First-principles data

Formula; Space group; Method; Result
Ti3GaN; P4/mbm; DFT (PBEsol); "elastic stiffness c33 243.6 GPa; elastic stiffness c44 41.45 GPa; Hill-averaged Poisson ratio 0.344; polycrystalline longitudinal sound velocity 6.805 km/s; isotropic aggregate V_S 3.320 km/s; Debye temperature (elastic) 467.7 K"
BiMgBaF; P4/nmm, no. 129; r2SCAN meta-GGA; "elastic stiffness c33 47.32 GPa; elastic stiffness c44 28.73 GPa; Hill-averaged Poisson ratio 0.248; polycrystalline longitudinal sound velocity 3.464 km/s; isotropic aggregate V_S 2.006 km/s; Debye temperature (elastic) 221.5 K"
NiLa₂C₂; I4/mmm, no. 139; DFT (PBEsol); "elastic stiffness c33 188.6 GPa; elastic stiffness c44 19.69 GPa; Hill-averaged Poisson ratio 0.341; polycrystalline longitudinal sound velocity 4.704 km/s; isotropic aggregate V_S 2.312 km/s; Debye temperature (elastic) 294.5 K"
MoCu₃As₂; P4̄m2, no. 115; DFT (PBEsol); "elastic stiffness c33 278.6 GPa; elastic stiffness c44 16.82 GPa; Hill-averaged Poisson ratio 0.387; polycrystalline longitudinal sound velocity 4.779 km/s; isotropic aggregate V_S 2.051 km/s; Debye temperature (elastic) 284.1 K"
SrMgNI; P-3m1; DFT (PBEsol); "elastic stiffness c33 108.1 GPa; elastic stiffness c44 22.22 GPa; Hill-averaged Poisson ratio 0.286; polycrystalline longitudinal sound velocity 4.378 km/s; isotropic aggregate V_S 2.395 km/s; Debye temperature (elastic) 286.3 K"
Mo₄TaNb₂; R3m, no. 160; DFT (PBEsol); "elastic stiffness c33 335.0 GPa; elastic stiffness c44 116.2 GPa; Hill-averaged Poisson ratio 0.327; polycrystalline longitudinal sound velocity 5.788 km/s; isotropic aggregate V_S 2.936 km/s; Debye temperature (elastic) 387.5 K"
Ga₅As₄Sb; I4̄, no. 82; DFT (PBEsol); "elastic stiffness c33 102.9 GPa; elastic stiffness c44 51.06 GPa; Hill-averaged Poisson ratio 0.244; Vickers hardness H_V from an empirical formula 6.076 GPa; polycrystalline longitudinal sound velocity 4.694 km/s; isotropic aggregate V_S 2.733 km/s"
Al₂VTi₃C₂; P3m1, no. 156; HSE06 hybrid DFT; "elastic stiffness c33 315.0 GPa; elastic stiffness c44 130.9 GPa; Hill-averaged Poisson ratio 0.186; polycrystalline longitudinal sound velocity 8.905 km/s; isotropic aggregate V_S 5.529 km/s; Debye temperature (elastic) 770.0 K"
Hg₂CdMgTe₄; P4̄2m, no. 111; vdW-DF3-opt2; "elastic stiffness c33 46.48 GPa; elastic stiffness c44 16.91 GPa; Hill-averaged Poisson ratio 0.356; polycrystalline longitudinal sound velocity 2.944 km/s; isotropic aggregate V_S 1.392 km/s; Debye temperature (elastic) 142.3 K"
Zn₄Ag₂Rh; I4/mmm, no. 139; DFT (PBEsol); "elastic stiffness c33 159.9 GPa; elastic stiffness c44 67.11 GPa; Hill-averaged Poisson ratio 0.317; polycrystalline longitudinal sound velocity 4.649 km/s; isotropic aggregate V_S 2.407 km/s; Debye temperature (elastic) 320.5 K"
Y₂La₃Ag; P4/mmm, no. 123; DFT (PBEsol); "elastic stiffness c33 44.23 GPa; elastic stiffness c44 26.04 GPa; free-carrier plasma energy averaged over all directions 3.352 eV; basal-plane Drude plasma energy ħω_p 3.878 eV; unscreened plasma frequency along c 1.907 eV; directionally averaged resistivity–mean free path product 14.05 10⁻¹⁶ Ω m²"
InAgMg₂Ba; I4mm, no. 107; DFT (PBEsol); "elastic stiffness c33 51.07 GPa; elastic stiffness c44 21.38 GPa; free-carrier plasma energy averaged over all directions 4.832 eV; basal-plane Drude plasma energy ħω_p 4.939 eV; unscreened plasma frequency along c 4.611 eV; directionally averaged resistivity–mean free path product 12.73 10⁻¹⁶ Ω m²"